Computed values

According to DFT (r2SCAN), tetragonal SrSnS$_{2}$F (P4/nmm, tetragonal) has a visible light transmission (VLT) through a 10 nm film of 71 %, a width of the hyperbolic region of 1.08 eV and an average interband contribution to Im(ε) in the 800–2500 nm range of 0.65.

According to DFT (r2SCAN), orthorhombic CaMgAl (Pmmn, orthorhombic) has a number of electrons in occupied 3p states per Al atom of 3.5 and an aluminum 3p band centre (filled states only, Fermi level at zero) of -1.45 eV.

At the DFT (r2SCAN) level, orthorhombic Ti$_{3}$MoRh (Cmcm, orthorhombic) shows a formation energy from the elements of -0.45 eV/atom.

According to DFT (r2SCAN), orthorhombic MgIrZn (Imma, orthorhombic) has a Zn–Zn nearest-neighbor distance of 2.46 Å, a minimum iridium–zinc bond distance d$_{min}$ of 2.53 Å and a minimum magnesium–iridium bond distance d$_{min}$ of 2.87 Å.

At the DFT (r2SCAN) level, orthorhombic Cu$_{4}$Au$_{2}$Al (Cmmm, orthorhombic) shows a theoretical energy gap of 0.00 eV.

At the r²SCAN+U level, MnIrAsO6 (P-31c) shows a formation energy from the elements of -1.40 eV/atom.

According to r²SCAN+rVV10, monoclinic C$_{4}$H$_{8}$Cl$_{2}$CoO$_{2}$ (C2/c, monoclinic) has a saturation magnetization of 0.20 T.

At the r²SCAN+rVV10 level, Y6AuTe2 (P-62m) shows a bulk resistivity times mean free path along the axis where the product is largest of 63.7 ×10⁻¹⁶ Ω m² and a spin polarization P of the electric current of 25 %.